DFT results

Formula	Space group	Case	Method	Remark	Result
NiAl intermetallic	Pm-3m	Cl interstitial migration	RPBE + harmonic transition-state theory on rescaled r2SCAN geometries and vibrations	not checked against measurements; the small cell strains the interstitial, raising its energy; the small cell strains the saddle, raising its energy; most of the impurity would be trapped at vacancies, so a measured diffusivity would be lower	log10 of the diffusivity in m²/s (100 °C) -10.5; log10 of the diffusivity in m²/s (400 °C) -8.9; log10 of the diffusivity in m²/s (800 °C) -8.2; activation energy of diffusion (Arrhenius slope at 400 °C) 0.26 eV; log10 of the diffusion prefactor D0 in m²/s (400 °C) -7.0
Os	P63/mmc	O migration by the interstitial mechanism, in the fastest direction, along [001]	RPBE + harmonic transition-state theory on rescaled r2SCAN geometries and vibrations	the same calculation in r2SCAN missed its lab check on diffusivities; most of the impurity would be trapped at vacancies, so a measured diffusivity would be lower; reaching this path from the most stable site may cost more	log10 of the diffusivity in m²/s (100 °C) -25.4; log10 of the diffusivity in m²/s (400 °C) -17.0; log10 of the diffusivity in m²/s (800 °C) -13.1; activation energy of diffusion (Arrhenius slope at 400 °C) 1.40 eV; log10 of the diffusion prefactor D0 in m²/s (400 °C) -6.5
CoAl	Pm-3m	S migration by the interstitial mechanism	r2SCAN+rVV10 + harmonic transition-state theory on rescaled r2SCAN geometries and vibrations	not checked against measurements; run without spin, though r2SCAN would give the crystal moments; the small cell strains the interstitial, raising its energy; the small cell strains the saddle, raising its energy; most of the impurity would be trapped at vacancies, so a measured diffusivity would be lower	log10 of the diffusivity in m²/s (100 °C) -14.8; log10 of the diffusivity in m²/s (400 °C) -11.3; log10 of the diffusivity in m²/s (800 °C) -9.6; activation energy of diffusion (Arrhenius slope at 400 °C) 0.58 eV; log10 of the diffusion prefactor D0 in m²/s (400 °C) -6.9
TiAl3 intermetallic	I4/mmm	Cl interstitial migration, in the slowest direction, along [001]	r2SCAN + harmonic transition-state theory	not checked against measurements; most of the impurity would be trapped at vacancies, so a measured diffusivity would be lower	log10 of the diffusivity in m²/s (100 °C) -13.3; log10 of the diffusivity in m²/s (400 °C) -10.0; log10 of the diffusivity in m²/s (800 °C) -8.5; activation energy of diffusion (Arrhenius slope at 400 °C) 0.54 eV; log10 of the diffusion prefactor D0 in m²/s (400 °C) -5.9
TiAl	P4/mmm	O migration by the interstitial mechanism, in the fastest direction, nearly isotropic	r2SCAN + harmonic transition-state theory	not checked against measurements; run without spin, though r2SCAN would give the crystal moments; a lower path may have been missed; reaching this path from the most stable site may cost more	log10 of the diffusivity in m²/s (100 °C) -23.9; log10 of the diffusivity in m²/s (400 °C) -15.9; log10 of the diffusivity in m²/s (800 °C) -12.1; activation energy of diffusion (Arrhenius slope at 400 °C) 1.35 eV; log10 of the diffusion prefactor D0 in m²/s (400 °C) -5.8
nickel silicide (NiSi)	Pnma	N interstitial migration, in the fastest direction, along [100]	PBEsol + harmonic transition-state theory on rescaled r2SCAN geometries and vibrations	not checked against measurements; one hop wasn't confirmed by a DFT saddle, so a barrier may be higher; reaching this path from the most stable site may cost more	log10 of the diffusivity in m²/s (100 °C) -17.4; log10 of the diffusivity in m²/s (400 °C) -12.7; log10 of the diffusivity in m²/s (800 °C) -10.5; activation energy of diffusion (Arrhenius slope at 400 °C) 0.79 eV; log10 of the diffusion prefactor D0 in m²/s (400 °C) -6.8
CuAl2	I4/mcm	He migration by the interstitial mechanism, in the fastest direction, along [001]	r2SCAN+rVV10 + harmonic transition-state theory on rescaled r2SCAN geometries and vibrations	not checked against measurements; most of the impurity would be trapped at vacancies, so a measured diffusivity would be lower	log10 of the diffusivity in m²/s (100 °C) -14.9; log10 of the diffusivity in m²/s (400 °C) -11.0; log10 of the diffusivity in m²/s (800 °C) -9.3; activation energy of diffusion (Arrhenius slope at 400 °C) 0.64 eV; log10 of the diffusion prefactor D0 in m²/s (400 °C) -6.3
RuTi	Pm-3m	H migration by the interstitial mechanism, no tunneling	r2SCAN + harmonic transition-state theory	not checked against measurements	log10 of the diffusivity in m²/s (100 °C) -11.6; log10 of the diffusivity in m²/s (400 °C) -9.4; log10 of the diffusivity in m²/s (800 °C) -8.4; activation energy of diffusion (Arrhenius slope at 400 °C) 0.37 eV; log10 of the diffusion prefactor D0 in m²/s (400 °C) -6.7
tantalum boride (TaB2)	P6/mmm	H interstitial migration, no tunneling, in the fastest direction, within the (001) plane	PBEsol + harmonic transition-state theory on rescaled r2SCAN geometries and vibrations	not checked against measurements; the real crystal is probably full of vacancies, unlike this ideal one; most of the impurity would be trapped at vacancies, so a measured diffusivity would be lower	log10 of the diffusivity in m²/s (100 °C) -12.5; log10 of the diffusivity in m²/s (400 °C) -9.8; log10 of the diffusivity in m²/s (800 °C) -8.6; activation energy of diffusion (Arrhenius slope at 400 °C) 0.44 eV; log10 of the diffusion prefactor D0 in m²/s (400 °C) -6.5
Fe	Im-3m	H interstitial migration, ferromagnetic, no tunneling	r2SCAN + harmonic transition-state theory on rescaled RPBE geometries and vibrations	the same calculation in RPBE missed its lab check on activation energies; rough, as the barrier is comparable to kT; this functional tends to overestimate metals' moments	log10 of the diffusivity in m²/s (100 °C) -7.9; log10 of the diffusivity in m²/s (400 °C) -7.4; log10 of the diffusivity in m²/s (800 °C) -7.2; activation energy of diffusion (Arrhenius slope at 400 °C) 0.09 eV; log10 of the diffusion prefactor D0 in m²/s (400 °C) -6.8
Ru	P63/mmc	Br migration by the interstitial mechanism, in the slowest direction, along [001]	r2SCAN+rVV10 + harmonic transition-state theory on rescaled r2SCAN geometries and vibrations	not checked against measurements; the small cell strains the interstitial, raising its energy; the small cell strains the saddle, raising its energy; most of the impurity would be trapped at vacancies, so a measured diffusivity would be lower	log10 of the diffusivity in m²/s (100 °C) -19.2; log10 of the diffusivity in m²/s (400 °C) -13.4; log10 of the diffusivity in m²/s (800 °C) -10.7; activation energy of diffusion (Arrhenius slope at 400 °C) 0.97 eV; log10 of the diffusion prefactor D0 in m²/s (400 °C) -6.1
one chlorine atom introduced into the amorphous TaN structure	-	mean over cells, no tunneling	r2SCAN + harmonic transition-state theory	not checked against measurements; an unconverged hop may be higher; a most stable site has a host atom moved to another place, and a lower one may have been missed; the glass itself settled at a site, which makes this unsure; the glass itself settled at a saddle, which makes this unsure; mostly host atoms move at a saddle, so the prefactor is poor; leaves out a cell with no converged saddle; for H in metallic glasses such barriers are mostly above the measured ones; a learned potential made the glass; may be off by several orders of magnitude	log10 of the diffusivity in m²/s (25 °C) -85.7; log10 of the diffusivity in m²/s (100 °C) -69.9; log10 of the diffusivity in m²/s (400 °C) -41.8
RuAl intermetallic	Pm-3m	N interstitial migration	RPBE + harmonic transition-state theory on rescaled r2SCAN geometries and vibrations	not checked against measurements	log10 of the diffusivity in m²/s (100 °C) -29.2; log10 of the diffusivity in m²/s (400 °C) -19.0; log10 of the diffusivity in m²/s (800 °C) -14.3; activation energy of diffusion (Arrhenius slope at 400 °C) 1.70 eV; log10 of the diffusion prefactor D0 in m²/s (400 °C) -6.3
Ru2Al3 intermetallic	I4/mmm	N interstitial migration, in the fastest direction, within the (001) plane	RPBE + harmonic transition-state theory on rescaled r2SCAN geometries and vibrations	not checked against measurements; reaching this path from the most stable site may cost more	log10 of the diffusivity in m²/s (100 °C) -20.6; log10 of the diffusivity in m²/s (400 °C) -14.2; log10 of the diffusivity in m²/s (800 °C) -11.2; activation energy of diffusion (Arrhenius slope at 400 °C) 1.07 eV; log10 of the diffusion prefactor D0 in m²/s (400 °C) -6.2
Ni3Al	Pm-3m	H migration by the interstitial mechanism, no tunneling	r2SCAN + harmonic transition-state theory	not checked against measurements; run without spin, though r2SCAN would give the crystal moments	log10 of the diffusivity in m²/s (100 °C) -21.6; log10 of the diffusivity in m²/s (400 °C) -14.3; log10 of the diffusivity in m²/s (800 °C) -10.9; activation energy of diffusion (Arrhenius slope at 400 °C) 1.21 eV; log10 of the diffusion prefactor D0 in m²/s (400 °C) -5.2
Mo3Al intermetallic	Pm-3n	O interstitial migration	PBEsol + harmonic transition-state theory on rescaled r2SCAN geometries and vibrations	not checked against measurements	log10 of the diffusivity in m²/s (100 °C) -11.0; log10 of the diffusivity in m²/s (400 °C) -9.0; log10 of the diffusivity in m²/s (800 °C) -8.2; activation energy of diffusion (Arrhenius slope at 400 °C) 0.32 eV; log10 of the diffusion prefactor D0 in m²/s (400 °C) -6.6